Simulation summary

r2SCAN-D4/SMD//B3LYP-D4 gives aqueous Si-O scission with the HF/H3O⁺ pair as the etchant (Si(OH)F2-OSiH3 cluster for SiO2) (with 3 extra water molecules treated explicitly, 1 mol L⁻¹ preassembled etchant, via an associative pathway) (remark: this method missed its lab check) a ΔG‡(25 °C, largest rise from reactants or any earlier minimum) of 43.7 kJ/mol and a per-bond log10 TST rate (rate in s⁻¹) for 1 M preassociated etchant at T = 25 °C of 5.1.

r2SCAN+rVV10 predicts that the reaction As (adatom) + Si (top layer) → As (top layer) + Si (adatom) (incorporation of an adatom) on clean Si(001)-(2×1) under −3.0% biaxial strain (surface cell area 2.22 nm²) has a mean As–host bond length (As as an adatom) of 2.39 Å and an average As–substrate bond length for As incorporated in the top layer of 2.40 Å.

rev-vdW-DF2 predicts that the dissociation of adsorbed Ru(C2H4)Cl3 into adsorbed RuCl3 and C2H4 on the Al-terminated RuAl(100) surface (remark: this method puts whole depositions too far uphill; the program warned about an electronic state; a bond is so stretched that an adsorbate may be little more than its pieces) has a reaction energy relative to isolated adsorbed species, without coadsorbate interactions of 0.91 eV.

optB88-vdW//r2SCAN+rVV10 predicts that the reaction O-H* + Hf(NMe2)4 → O-Hf(NMe2)3* + HNMe2 (Hf(NMe2)4 = tetrakis(dimethylamido)hafnium) at a full inhibitor layer of 2,2,6,6-tetramethyl-3,5-heptanedione (enol) (bound by Hthd + OH* → C11H19O2* + H2O; 1.7 per nm²) on amorphous HfO2 with 6.7×10¹⁴ OH/cm² (1.19 nm² surface unit cell) (remark: not checked against measurements; a surface atom is drawn up, over an unknown barrier; an unconfirmed saddle; one patch of a glass that a learned potential made) has a ΔE_TS (vs. separated reactants) of 0.95 eV, a barrier height measured from the adsorbed state of 1.87 eV and a ΔE_TS, inhibited minus uninhibited surface, each at its best site of 2.96 eV.

HSE06 on r2SCAN geometries gives a Zn atom (bonded to 5 O at 1.95 to 2.31 Å) in InGaZnO4 quenched into the amorphous state at 3 K ps⁻¹ (pristine structure from quench run 5) (remark: such values missed their lab check; a learned potential made the glass) a ⁶⁷Zn NQCC (C_Q) of -15.8 MHz.

HSE06 on r2SCAN+rVV10 geometries predicts that a freestanding (112)-oriented tetragonal ZrO2 (P42/nmc) thin film with a thickness of 8 cation layers (top and bottom surfaces each with 1 additional O bonded as peroxide per 37 Å² in-plane cell, indices in the 3.6 × 3.6 × 5.2 Å basis) (remark: not checked against measurements; the k-mesh can miss a band edge) has an E_ea relative to the bulk conduction-band edge (mean of both sides) of 2.47 eV.

HSE06 ΔSCF on r2SCAN+rVV10 geometries gives a Hf atom (in C12H33HfN4; bonded to 4 N, and to O of the surface) of reacted Hf(NEtMe)4 (turned into C12H33HfN4 (with H from the slab, on O)) on Si(100)-(2×1) with every dimer capped by one OH and one H, the OH groups aligned on one side of the row (adsorbate coverage of 0.42 per nm²) (remark: its lab check passed, but had no case like this; its calibration, in a metal, may not carry over; other products may be lower; less sure, as electrons probably drifted into a level that the hole pulls down; less sure for a transition metal in a compound) a Hf 4f7/2 binding energy (referenced to the vacuum level of the adsorbate-free surface, calibrated to one measured line) of 20.05 eV.

r2SCAN molecular dynamics predicts that one impact of a neutral 4 eV Xe atom on bare Pt(111) (incident at 45° from the normal, on a line that passes 0.70 Å from Pt at the top and 1.57 Å from Pt at the top, slab at 0 K) (remark: one trajectory, not a mean) has a maximum xenon penetration past the outermost surface atom (negative if short of it) of -1.94 Å, a nearest approach of the impinging particle to any platinum atom of 2.34 Å and a maximum recoil energy of any Pt target atom of 0.53 eV.

harmonic transition-state theory on RPBE//rev-vdW-DF2 predicts that the reaction Ru(CH2CHCHCH)(PhEt)* → Ru(PhEt)* + CH2CHCHCH* on Ru(0001) (PhEt: ethylbenzene) has a log10(k_1/s⁻¹), forward step, T = 200 °C of 11.7, a log10(k_1/s⁻¹), forward step, T = 300 °C of 11.9, a log10(k_1/s⁻¹), forward step, T = 400 °C of 12.1 and a log10 of the reverse rate constant in s⁻¹ at 300 °C, per site at unit coverages of 7.3.

r2SCAN+rVV10 predicts that a short-circuited V(001)/BaTiO3(001)/V(001) capacitor with a tetragonal P4mm film (16 cation planes thick, ending in TiO2 below and BaO above, bcc V strained to fit the film, abrupt single-domain model, polarized away from the top interface, reached by spontaneous reversal from the opposite polarity, at the interface that the polarization points away from) (remark: not checked against measurements; the electrode is strained by up to 5.9%) has an interface distance d from the film's terminal cations to the electrode's first atomic layer of 2.64 Å, a first-layer buckling of the electrode of 0.55 Å, a σ_Bader (electrode half next to the interface) of 2.19 e/nm², a mean QTAIM charge of the outermost O atoms in the film of -1.30 e and a maximum protrusion of film oxygen beyond the film's outermost cations of 0.56 Å.

r2SCAN+rVV10 gives Pca2₁ Hf0.5Zr0.5O2 with 12.5% Fe on cation sites, compensated by vacancies on 3.12% of O sites (stress-free, one SQS (Hf14Zr14Fe4O62), homogeneous switching, polar layers become spacers and spacers become polar) (remark: not checked against measurements; an electronic state is unsure) a polarisation switching barrier of 70.7 meV per formula unit, an energy difference between the reversed and initial states at fixed dopant positions of 44.6 meV per formula unit and a P_s = ΔP/2 along the c axis of 44.5 μC cm⁻².

transition-state theory on ωB97M-V//r2SCAN+rVV10 gives the reaction O-H* + Mo(NtBu)2(NMe2)2 → O-Mo(NtBu)2(NMe2)* + HNMe2 (Mo(NtBu)2(NMe2)2 = bis(tert-butylimido)bis(dimethylamido)molybdenum) at a full inhibitor layer of acetylacetone (enol) (bound by Hacac + OH* → C5H7O2* + H2O; 3.6 per nm²), less one molecule per cell, on amorphous Al2O3 with 7.2×10¹⁴ OH/cm² (cell footprint 1.11 nm², gas pressure set to 10 Pa) (remark: not checked against measurements; a lower path may exist; crowded by its periodic images; one patch of a glass that a learned potential made; the slab has a lower form; with estimated vibrations) a base-10 logarithm of the per-site net rate in s⁻¹ at 150 °C, assuming no competing reactions of -17.2, a base-10 logarithm of the per-site net rate in s⁻¹ at 250 °C, assuming no competing reactions of -15.4 and a base-10 logarithm of the per-site net rate in s⁻¹ at 350 °C, assuming no competing reactions of -14.1.

DD-PBE0 on HSE06 geometries predicts that a missing gallium atom (v_{Ga}) in β-gallium sesquioxide (charge 0, spin 1/2, on the Ga site with 4 O at a mean 1.84 Å, about C1 symmetry, nucleus: Ga with 4 O at 1.80 to 1.99 Å, 2.76 Å from the atom with the most spin) (remark: this charge is never the stable one; the isotropic part lacks core polarization) has a ⁶⁹Ga isotropic hyperfine coupling of -27.0 MHz and an axial hyperfine coupling constant b of ⁶⁹Ga (with A∥ = a + 2b) of 1.38 MHz.

optB88-vdW//rev-vdW-DF2 predicts that the reaction TiI4(g) + 4 SiH3N(CH3)2(g) → TiSi2(s) + 4 CH3NCH2(g) + 2 SiI2(g) + 8 H2(g) (remark: this method missed its lab check, putting depositions too far uphill) has an E_elec(products) − E_elec(reactants) of 8.69 eV, a reaction free energy at 200 °C with each gas at 1 bar of 2.21 eV, a reaction free energy at 300 °C with each gas at 1 bar of 1.08 eV and a reaction free energy at 400 °C with each gas at 1 bar of -0.07 eV.

rev-vdW-DF2 predicts that the dissociation of adsorbed SiCl3I into adsorbed SiCl3 and I on the Co/Si-terminated CoSi(100) surface has a silicon-iodine distance in the activated complex (bond being broken) of 2.60 Å, a transition-state imaginary-mode wavenumber with immobile slab atoms, sign dropped of 70 cm^-1, a net charge on the adsorbate at the saddle point (Bader partitioning) of -0.11 e and a zero-point energy contribution to the forward activation barrier of -0.02 eV.

transition-state theory on optB88-vdW//r2SCAN+rVV10 predicts that the reaction MoF6 → MoF4* + F* + F* (in which further bonds part too) on bare W(110) slab (cell footprint 1.13 nm², gas pressure set to 10 Pa) (remark: r2SCAN+rVV10 missed its lab check on sticking probabilities; a higher saddle may lie on the way; a structure isn't fully relaxed; its electronic state is in doubt; other bonds change too; the saddle may be that of another motion; with estimated vibrations) has a base-10 logarithm of the per-site net rate in s⁻¹ at 150 °C, assuming no competing reactions of 4.2, a base-10 logarithm of the per-site net rate in s⁻¹ at 250 °C, assuming no competing reactions of 4.2, a base-10 logarithm of the per-site net rate in s⁻¹ at 350 °C, assuming no competing reactions of 4.2 and a base-10 logarithm of the per-site net rate in s⁻¹ at 450 °C, assuming no competing reactions of 4.1.